Calculated properties

WMoSSe₃ (P2₁/m), neutral S-on-W antisite defect (S_W), 24 atoms per supercell, pure elements as reference by PET-OMat-S+D3(BJ) (machine-learned potential) → formation energy 4.5 eV